formula; space group; system; functional; remark; result
ZrTa2C3; P-3m1; neutral Ta vacancy, 24-atom cell; DFT-PBE; -; electronic density of states near the Fermi level (within about 0.4 eV) 0.260 states/eV per atom
Hf2ZrTiSi4; Pm; point defect Y_{Hf} (site 2 of 2), +4.5% biaxial strain in the (001) plane (indexed on the ordered cell), 25% Y doping; revPBE; -; electronic density of states near the Fermi level (within about 0.4 eV) 0.370 states/eV per atom
WN; P63mc; -; DFT-PBE; -; electronic density of states near the Fermi level (within about 0.4 eV) 0.683 states/eV per atom
InGa3As2Sb2; R3m; -; DFT (r2SCAN); -; electronic density of states near the Fermi level (within about 0.4 eV) 0.033 states/eV per atom
Ti3HfCN3; P4/mmm; point defect V_{C}^0, 32-atom simulation cell; DFT-PBE; -; electronic density of states near the Fermi level (within about 0.4 eV) 0.417 states/eV per atom
Ru5Si3; Pbam; neutral Si vacancy (13-fold site), 32-atom cell; DFT-PBE; -; electronic density of states near the Fermi level (within about 0.4 eV) 0.820 states/eV per atom
TiFe; Pm-3m; -; WC; -; electronic density of states near the Fermi level (within about 0.4 eV) 0.414 states/eV per atom
Li2AuAgCd4; R3m; point defect V_{Cd}^0 (next to 1 Ag, 1 Au and 6 Li), 32-atom simulation cell; revPBE; -; electronic density of states near the Fermi level (within about 0.4 eV) 0.303 states/eV per atom
Nb3Ni8; C2/m; -; DFT (LDA); -; electronic density of states near the Fermi level (within about 0.4 eV) 0.601 states/eV per atom
Heusler LiAg2Sn; -; point defect Cd_{Ag}, 25% Cd doping; PBE+D3(BJ); -; electronic density of states near the Fermi level (within about 0.4 eV) 0.220 states/eV per atom
FeCo2Ni; P4/mmm; -; DFT (LDA); -; "electronic density of states near the Fermi level (within about 0.4 eV) 1.148 states/eV per atom; spin polarization near the Fermi level -21.33 %; highest spin moment of any atom 2.454 μ_B"
TaS2; -; point defect Cl_{S} in a sheet, 1 out of 24; DFT-PBEsol; -; electronic density of states near the Fermi level (within about 0.4 eV) 0.374 states/eV per atom
rhombohedral Sb; R-3m; -; revPBE; -; electronic density of states near the Fermi level (within about 0.4 eV) 0.182 states/eV per atom
TiPt3Si4; Pm; point defect As_{Si} (site 1 of 4), 1 out of 16; r²SCAN+SOC; -; electronic density of states near the Fermi level (within about 0.4 eV) 0.457 states/eV per atom
Si2GeSn; R3m; -; DFT-PBEsol; -; electronic density of states near the Fermi level (within about 0.4 eV) 0.085 states/eV per atom
RuNiAl3; I4mm; -; DFT-PBE; -; electronic density of states near the Fermi level (within about 0.4 eV) 0.282 states/eV per atom
Hf2Zr3VN6; C2; point defect v_{Zr}^0 (site 1 of 3), 36-atom simulation cell; DFT (r2SCAN); -; "electronic density of states near the Fermi level (within about 0.4 eV) 0.278 states/eV per atom; spin polarization near the Fermi level 13.62 %; total spin moment ms of the cell 4.748 μ_B; highest spin moment of any atom 1.608 μ_B"
FePt2Ni; P4/mmm; -; DFT (r2SCAN); not the ground state; "electronic density of states near the Fermi level (within about 0.4 eV) 0.585 states/eV per atom; spin polarization near the Fermi level -50.68 %; highest spin moment of any atom 3.406 μ_B"
YCo3B2; P6/mmm; -; WC; -; electronic density of states near the Fermi level (within about 0.4 eV) 0.606 states/eV per atom
Sr3Zn6AsP2Sb3; P31m; -; revPBE; -; "electronic density of states near the Fermi level (within about 0.4 eV) 0.053 states/eV per atom; energy relative to the composition-weighted average of SrZn2AsSb and SrZn2PSb in their P3m1 forms -0.241 meV per atom"
YTiSi; P4/nmm; point defect Al_{Si}, 12.5% Al doping; DFT-PBE; -; electronic density of states near the Fermi level (within about 0.4 eV) 1.111 states/eV per atom
Ru2Co3AgAl6; P-3m1; -; WC; -; "electronic density of states near the Fermi level (within about 0.4 eV) 0.523 states/eV per atom; spin polarization near the Fermi level -0.77 %; highest spin moment of any atom 0.099 μ_B"
WMo; P2/m; -; DFT-PBEsol; -; electronic density of states near the Fermi level (within about 0.4 eV) 0.555 states/eV per atom
VTaC2; R-3m; W substituting for Ta, 1 in 7; DFT (LDA); -; electronic density of states near the Fermi level (within about 0.4 eV) 0.424 states/eV per atom
alpha-SnO; P4/nmm; at a (001) biaxial strain of +0.5%; PBE+D3(BJ); -; electronic density of states near the Fermi level (within about 0.4 eV) 0.040 states/eV per atom
Ga5AsSb4; R3m; point defect Te_{Sb} (site 1 of 4), 25% Te doping; DFT-PBE; -; electronic density of states near the Fermi level (within about 0.4 eV) 0.251 states/eV per atom
B1 ZrC; -; -; rev-vdW-DF2; -; electronic density of states near the Fermi level (within about 0.4 eV) 0.155 states/eV per atom
CuSrH3; Pm-3m; -; DFT-PBEsol; doubtful; electronic density of states near the Fermi level (within about 0.4 eV) 0.048 states/eV per atom
TiMoS4; P-6m2; -; PBE+D3(BJ); -; electronic density of states near the Fermi level (within about 0.4 eV) 0.213 states/eV per atom
Ti4Al2CN; P-3m1; -; DFT (LDA); -; electronic density of states near the Fermi level (within about 0.4 eV) 0.435 states/eV per atom
Mn2Fe2Ni7Pt5; I-42m; -; DFT-PBE; -; "electronic density of states near the Fermi level (within about 0.4 eV) 0.793 states/eV per atom; spin polarization near the Fermi level -24.51 %; highest spin moment of any atom 3.591 μ_B; energy relative to the composition-weighted average of MnFeNi6 and MnFePt6 in their P4/mmm forms -42.60 meV per atom"
corundum-type Ti2O3; R-3c; -; DFT-PBEsol; doubtful; electronic density of states near the Fermi level (within about 0.4 eV) 0.471 states/eV per atom